First-principles data

Compound; Symmetry; Case; Functional; Remark; Formation energy [eV per atom]
Ba2CrWNi2As4; C222; 1 + 1 superlattice; r²SCAN; doubtful: it includes the strain energy of another functional's geometry; -0.70